First-principles data

Ga₃P₂As in P3m1, trigonal, (112̄0) surface plane, 3.9 Å thick layer
functional: DFT (PBEsol)
theoretical band gap: 1.7 eV

BaSrZrRuO₆ in Cm, monoclinic
functional: DFT (LDA)
remark: doubtful
volume: 13 Å³ per atom

LuAgSe₂ in P2₁2₁2₁, orthorhombic, (001) surface plane, 20.1 Å thick layer
functional: MACE-MPA-0 (machine-learned potential)
surface energy: 0.4 J/m²

Cr₃AlO₄Cl₄, nanosheet
functional: DFT (PBEsol)
electron affinity: 4.7 eV

Zr₂NbMoC₄ in P1̄, triclinic, N_C center (next to 2 Mo, 1 Nb and 3 Zr), 1 out of 16
functional: DFT (PBE)
substitution energy: -1.3 eV

InGaSe2 in P63mc, sheet, 2 layers
functional: HSEsol
theoretical band gap: 1.8 eV

ordered Ta₀.₅Nb₀.₅Te₄ in P422, tetragonal
functional: DFT (r2SCAN)
highest zone-centre vibration of the computed cell: 215.1 cm⁻¹

RuCoIrNiSi₈ in P2/m, monoclinic
functional: DFT (r2SCAN)
volume: 14 Å³ per atom

Al2O3 in R-3, (11-20) surface, 4.8 Å film
functional: DFT (LDA)
electron affinity: 4.0 eV
observed: Al2O3 (phase not stated): electron affinity 1.35 eV

LiAg₃Cl₄ in P4̄3m, cubic
functional: DFT (PBE)
lattice constant a: 5.915 Å

CuBr₂ in C2/m, monoclinic, nanosheet, 2L
functional: PBEsol+D3(BJ)
theoretical band gap: 0.0 eV

TiGa₃ in Pm3̄m, cubic, (111) surface plane, 11.4 Å thick layer
functional: PET-OMat-S (machine-learned potential)
surface energy: 0.5 J/m²

ordered Ga₀.₅Al₀.₅As in P3m1, trigonal, (112̄0) surface plane, 10.0 Å thick layer
functional: DFT (PBEsol)
surface energy: 0.7 J/m²

MgCdAlIn3S8 in R3m
functional: DFT (r2SCAN)
remark: doubtful
hole mass (harmonic mean over directions): 0.837 m_e

Ta₂Si in I4/mcm, tetragonal
functional: DFT (LDA)
formation energy: -0.6 eV per atom
observed: formation enthalpy -0.4367 eV/atom (tetragonal)

Nb2CS2, N substituting for C in a sheet, 14.3% N
functional: DFT (PBEsol)
height between the outermost atoms: 5.639 Å
mean distance from the doped site to its 6 nearest neighbours: 2.234 Å
change in area per atom: 0.251 %